First-principles data

cubic MnGa4 (#229), (001) plane strained biaxially by -1% / r²SCAN / cell volume per atom 17.1 Å3/atom
tetragonal Ge2SiC (#115), under 6 GPa / PBEsol / cell volume per atom 15.5 Å3/atom
cubic PdV (#221) / r²SCAN / cell volume per atom 15.0 Å3/atom
orthorhombic ordered Mg0.5Cd0.5S0.5Se0.5 (#25), (010) plane strained biaxially by +1.6% / PBEsol / cell volume per atom 25.7 Å3/atom